First-principles data

We ran r²SCAN on TiMn2AlC2 (P63/mmc) and found that its absorptive part of the interband relative permittivity at 3 eV is 17 and its absorptive part of the interband relative permittivity at 5 eV is 13.
We ran r²SCAN on Pd5AlSn (P4/mmm) and found that its average partial charge on palladium by Bader partitioning is -0.50 e, its average partial charge on aluminum by Bader partitioning is 1.76 e and its average partial charge on tin by Bader partitioning is 0.76 e.
We ran r2SCAN+rVV10 shifted to the HSE06 gap on Tl3ThCl7 (Cm) and found that its RI (long-wavelength limit) is 1.96, its high-frequency dielectric constant ε∞ is 3.85, its refractive index at 589 nm is 2.02, its Δn (long-wavelength limit) is 0.024, its double refraction for 589 nm light is 0.027 and its Abbe number is 25.
When Na4NpO4(OH)3·2H2O (P-1) is calculated with r2SCAN shifted to the HSE06 gap, the n (λ = 589 nm, E at 28° to c) is 1.56, the real part of the refractive index at 589 nm with the electric field 57° off the b axis is 1.72 and the refractive index for 589 nm light polarised at an angle of 28° to the a-axis is 1.73.